Crystal; Space group; Case; Functional; Result; experiment
Ta5O7; P4/mmm; -; r2SCAN+rVV10; "average voltage vs. Li down to 0.05 V 0.78 V; specific capacity Q for Li at potentials ≥ 0.05 V 369 mAh/g; ΔV/V_0 after Li uptake to a lower cutoff of 0.05 V 79 %"; -
Hf3S5; P-1; -; r2SCAN+rVV10; "crystal density 7.04 g/cm³; energy above the convex hull of competing phases -3 meV atom⁻¹; atomization energy per atom 6.23 eV per atom; DOS at E_F 0.27 per eV per atom"; -
Bi2S6O21; P-1; -; r2SCAN+rVV10; "shear modulus μ 20 GPa; E-modulus 52 GPa"; -
Ca7B2; P2/m; -; r2SCAN; "crystal density 1.66 g/cm³; energy above the convex hull of competing phases 55 meV atom⁻¹; atomization energy per atom 3.07 eV per atom; DOS at E_F 0.91 per eV per atom"; -
Mn4Tl3As4; I4/mmm; (001) surface; r2SCAN; work function φ 3.48 eV; -
Cu3FeIn2Te6; P-4m2; -; HSE06; theoretical minimum vertical gap between the valence and conduction bands 1.07 eV; -
Au2SbO3; P-1; -; r2SCAN+rVV10; "crystal density 11.65 g/cm³; energy above the convex hull of competing phases 73 meV atom⁻¹; atomization energy per atom 3.98 eV per atom; DOS at E_F 0.13 per eV per atom"; -
gamma-copper(I) iodide; F-43m; -; r2SCAN; "crystal density 5.79 g/cm³; energy above the convex hull of competing phases 22 meV atom⁻¹; atomization energy per atom 2.77 eV per atom"; density 5.6 g/cm³ (marshite, given as specific gravity), cohesive energy 123 kcal/mol (four-coordinate structure)